barium manganate(VI) in P212121 | r2SCAN+U | site moments (Mn): 0.83 μB
FrNiCl3 in P63/mmc | HSE | sizes of the largest moments within atomic spheres (Ni): 1.68 μB